DFT results

crystal  symmetry  system  functional  remark  result
In$_{5}$GaP$_{6}$  P31m  -  PBEsol  -  directional harmonic mean hole mass ⟨1/m$_{h}$*⟩⁻¹ 0.163 m0; G$_{VRH}$ 34.28 GPa; E$_{Hill}$ 88.26 GPa; elastic constant C$_{11}$ 118.5 GPa; elastic constant C$_{12}$ 49.70 GPa
NaCl-type HgO  -  -  r2SCAN+rVV10  doubtful: it includes the strain energy of another functional's geometry  ΔE relative to P3221 111.7 meV/atom
Ga3Al3N2As4  P3m1  on the lattice of In3Al3N2As4  LDA  -  computed energy band gap 0.00 eV
Nb$_{2}$TiSiC$_{4}$  P3m1  -  PBEsol  -  formation energy from the elements 0.01 eV/atom